DFT results

Compound  System  Method  Remark  Result
surface reaction cyclo[C(CH3)CH2CH2CH2CH2]* -> cyclo[C(CH3)CH2CH2CH2CH]* + H* on the (110) face of D0₂₃ ZrAl3, Al-terminated  -  optB88-vdW//rev-vdW-DF2  not checked against measurements  reaction energy with each species adsorbed separately 0.03 eV
Si(100)-(2×1), with one Cl on each dimer atom  etch step (*Si)2(*SiCl)SnCl → the surface without it + SnCl2(g) (SnCl2 leaving, with its neighbour's Cl; Sn in place of the reacting Si atom), 1.18 nm² cell  RPBE//r2SCAN+rVV10  r2SCAN+rVV10 missed its lab check on desorption; for the first to leave a perfect terrace; other bonds change too  reaction energy E_rxn with the separated products as the final state 2.81 eV; E_des of the gaseous product -0.51 eV
the reaction Mo(PF3)6* → Mo(PF3)5* + PF3* on Mo(110) precovered with 3.4 I per nm²  1.75 nm² cell  r2SCAN+rVV10//rev-vdW-DF2  this method puts whole depositions too far uphill; a ligand is bound by another atom than usual; an adsorbed state may be short-lived  reaction energy with each species adsorbed separately -2.40 eV
reaction CuH* + H* → Cu* + H2* on Al/Cu-terminated η2-CuAl(001) (axes b < c < a)  -  rev-vdW-DF2  this method puts whole depositions too far uphill  reaction energy with each species adsorbed separately 0.89 eV
non-crystalline silicon oxycarbide containing 9 atom % C but no H (simulation cell Si42C10O64)  reaction Si-C + HBr → Si-Br + H-C of one molecule with one Si-C bond, for a single site chosen for its low-energy transition state, bond length 1.97 Å, the Si under attack bound to 2 O and 2 C and the departing C to 4 Si, Si–C–Si angles to the bond 84°, 104° and 129°  r2SCAN+rVV10  this method missed its lab check on reaction energies; the glass is a bond-switching model  reaction energy relative to the gas-phase molecule and the pristine glass (negative = exothermic) 0.45 eV
*MoP(PF3)3 → *MoP(PF3)2 + *PF3 on β-Mo2N(001) (Mo/N-terminated)  -  RPBE//rev-vdW-DF2  this method puts whole depositions too far uphill  reaction energy with each species adsorbed separately 0.54 eV
reaction MoH2Cp2* + H* → MoH2(Cp)* + CpH* on Si-terminated Mo5Si3(110)  -  r2SCAN+rVV10//rev-vdW-DF2  this method puts whole depositions too far uphill  reaction energy with each species adsorbed separately -1.92 eV
bare Si0.5Ge0.5(100) with buckled dimers (p(2×2))  etch step (*Ge)(*GeCl)(*Si)SiCl → the surface without it + SiCl2(g) (SiCl2 leaving, with its neighbour's Cl; once the site has reacted with 1 Cl2), 1.22 nm² supercell  rev-vdW-DF2//r2SCAN+rVV10  r2SCAN+rVV10 missed its lab check on desorption; for the first to leave a perfect terrace; one random arrangement of the alloy  reaction energy E_rxn with the separated products as the final state 3.68 eV
α-cristobalite SiO2(101) surface with 4.9 single silanol groups/nm²  reaction O-AlMe(OiPr)* + NH3 → O-AlMe(NH2)* + iPrOH (co-reactant's ligand exchange; following O-H* + AlMe2(OiPr) → O-AlMe(OiPr)* + CH4; the grafted Al is bonded to one O and one OH of the surface), 1.63 nm² surface cell  HSE06-D3(BJ)//r2SCAN+rVV10 with a ωB97M-V cluster correction  not checked against measurements  ΔE (separated reactants → adsorbed products, before desorption) -0.17 eV
dissociation of adsorbed H2O into adsorbed OH and H on F-precovered Ir(211) (14.6 F atoms per nm²)  1.09 nm² surface supercell  r2SCAN+rVV10//rev-vdW-DF2  not checked against measurements; the layer rearranges into a lower form than its reference; the layer rearranges into a higher form than its reference, and a lower one may exist; the layer has a lower arrangement that the search missed  reaction energy with each species adsorbed separately 1.36 eV
reaction Hf(CH3O)(MeCp)2(NH3)* → Hf(CH3O)(MeCp)2* + NH3* on Hf/N-terminated HfN(100)  -  r2SCAN+rVV10//rev-vdW-DF2  this method puts whole depositions too far uphill  reaction energy with each species adsorbed separately -0.78 eV
CHF2(a) → CF2(a) + H(a) on the Rh(100) facet  -  r2SCAN+rVV10//rev-vdW-DF2  not checked against measurements  reaction energy with each species adsorbed separately -0.65 eV
bond scission SiH2I2* → SiH2I* + I* on Ni/Si-terminated NiSi(111) bearing 1.9 coadsorbed dimethylaminopropoxide (dmap) per nm²  1.54 nm² cell, dmap: 1-dimethylamino-2-propoxide  RPBE//rev-vdW-DF2  not checked against measurements; the layer has a lower arrangement that the search missed  reaction energy with each species adsorbed separately -2.37 eV
clean AlAs(110) surface  reaction Mg (adatom) + Al (top layer) → Mg (top layer) + Al (adatom) (an adatom's exchange into the top layer), surface cell area 1.36 nm²  r2SCAN+rVV10  not checked against measurements  reaction energy (negative = exothermic) 0.11 eV
HCOOH* dissociating to COOH* + H* on Ru(0001) at 1.3 chd/nm²  1.59 nm² cell, chd: 1,3-cyclohexadiene  RPBE//rev-vdW-DF2  not checked against measurements; the search may have missed a lower arrangement of the layer  reaction energy with each species adsorbed separately -0.57 eV
Ge(100)-(2×1), with one Br on each dimer atom  etch step (*Ge)2(*GeBr)GeBr + Br(g) → Ge-Br-Ge, with the radical bridging the two atoms whose bond has parted (Br• breaking the Ge-Ge dimer bond), 1.28 nm² cell  RPBE//r2SCAN+rVV10  not checked against measurements; without the halogen atom's spin-orbit coupling  ΔE_rxn (separated reactants → product) 0.01 eV
reaction Mo((CH3)3CN)2(N(CH3)2)2* → Mo((CH3)3CN)2(CH3NCH2)(N(CH3)2)* + H* on Mo/Si-terminated tetragonal MoSi2(110)  -  r2SCAN+rVV10//rev-vdW-DF2  this method puts whole depositions too far uphill  reaction energy with each species adsorbed separately 0.14 eV
reaction vtms* → Si(CH3)2(CHCH2)* + CH3* on Al/Cu-terminated θ-CuAl2(101)  vtms: vinyltrimethylsilane, SiC5H12  optB88-vdW//rev-vdW-DF2  not checked against measurements  reaction energy with each species adsorbed separately 0.24 eV
Al(C2H5)3Cl(ads) → Al(C2H5)2Cl(ads) + C2H5(ads) on Ni2Al3(10-11) with Al termination  -  r2SCAN+rVV10//rev-vdW-DF2  this method puts whole depositions too far uphill  reaction energy with each species adsorbed separately -0.68 eV
the reaction Co(cyclo[C(CHCH3)CHCHCHCH])(EtCp)* → Co(EtCp)* + cyclo[C(CHCH3)CHCHCHCH]* on Co(0001)  -  r2SCAN+rVV10//rev-vdW-DF2  this method puts whole depositions too far uphill; its magnetic state may differ from rev-vdW-DF2's; an adsorbate's ring lies on the surface, and has nearly left its metal  reaction energy with each species adsorbed separately -0.68 eV
fluorine-passivated α-Al2O3(0001) with 15.3 fluorine atoms per nm²  ligand transfer F* + SiBr4 → Br* + SiFBr3, which hands Br to a top Al atom (originally bonded to 3 O and 3 F), surface unit cell of 1.37 nm²  RPBE//r2SCAN+rVV10  not checked against measurements; a surface atom is also pulled from its site; the product has a lower form  reaction energy ΔE = E(separated products) − E(separated reactants) 1.52 eV; energy to desorb the gaseous product -0.38 eV
Langmuir–Hinshelwood step acac(a) + HCOOH(a) → Hacac(a) + HCOO(a) over Pt(111)  Hacac: acetylacetone (enol), acac: acetylacetonate  rev-vdW-DF2  not checked against measurements  reaction energy with each species adsorbed separately -0.40 eV
Ni(CH2CHCH2)2(ads) → Ni(CH2CHCH2)(ads) + CH2CHCH2(ads) on NiAl(100) with Al termination  -  RPBE//rev-vdW-DF2  this method puts whole depositions too far uphill  reaction energy with each species adsorbed separately -1.30 eV
elementary step Si3H8* → SiH3SiHSiH3* + H* on tetragonal WSi2(112) (Si termination) with CH3 pre-adsorbed at 4.8 per nm²  1.24 nm² surface supercell  RPBE//rev-vdW-DF2  not checked against measurements; the layer rearranges into a higher form than its reference, and a lower one may exist  reaction energy with each species adsorbed separately 0.90 eV
LaF3(0001) surface  ligand transfer F* + HI → I* + HF, which hands I to a top La atom (originally bonded to 9 F), surface unit cell of 1.33 nm²  HSE06-D3(BJ)//r2SCAN+rVV10  not checked against measurements; other bonds change too  reaction energy from the deepest bound state found to the separated products 0.59 eV
surface reaction SiH3CH3(a) → SiH2CH3(a) + H(a) on the Si termination of NbSi2(10-12) in the presence of 13.7 preadsorbed Si atoms per nm²  1.53 nm² surface supercell  r2SCAN+rVV10//rev-vdW-DF2  not checked against measurements; the layer has a lower arrangement that the search missed  reaction energy with each species adsorbed separately -1.04 eV
a-MgSiO3  reaction Si-O + HBr → Si-Br + H-O of one molecule with one Si-O bond, for one 1.64 Å Si–O bond chosen for a low-energy transition state, attacked Si bonded to 4 O, leaving O bonded to 1 Si and 2 Mg at 116° and 134° to that bond  PBE0-D3(BJ) on r2SCAN+rVV10 geometries  the same calculation in r2SCAN+rVV10 missed its lab check on reaction energies; a learned potential made the glass; other bonds change too; the search is unsure in glasses with a metal  reaction energy relative to the gas-phase molecule and the pristine glass (negative = exothermic) 0.69 eV
CH3C(C)CH* → CH3CC* + CH* on Al/Ru-terminated RuAl(110)  -  RPBE//rev-vdW-DF2  not checked against measurements  reaction energy with each species adsorbed separately -0.23 eV
bare InP(110)  etch step (*P)2(*PH)InBr → the surface without it + InBr(g) (InBr leaving; once the site has reacted with 1 HBr), 1.47 nm² cell  r2SCAN+rVV10  not checked against measurements  reaction energy with the separated products as the final state 2.98 eV
a-Nb2O5  reaction Nb-O + NH3 → Nb-NH2 + H-O of one molecule with one Nb-O bond, mean value for 3 representative bonds  r2SCAN+rVV10  this method missed its lab check on reaction energies; a learned potential made the glass; the search is unsure in glasses with a metal; at some sites the attacked bond doesn't fully break  reaction energy relative to the gas-phase molecule and the pristine glass (negative = exothermic) 0.29 eV
the reaction Ti(CH3CH(CH3)O)2* → Ti(CH3CH(CH3)O)* + CH3CH(CH3)O* on Si/Ti-terminated Ti5Si3(0001)  -  rev-vdW-DF2  this method puts whole depositions too far uphill; the program warned about an electronic state  reaction energy with each species adsorbed separately -0.52 eV
cleavage of Si3H8* into SiH3SiHSiH3* + H* on a CoSi2(111) slab terminated by Si and pre-covered by 1.3 diisopropylacetamidinate per nm²  1.49 nm² cell, iPr-amd: N,N'-diisopropylacetamidinate  r2SCAN+rVV10//rev-vdW-DF2  not checked against measurements; an adsorbed state may be short-lived  reaction energy with each species adsorbed separately -1.22 eV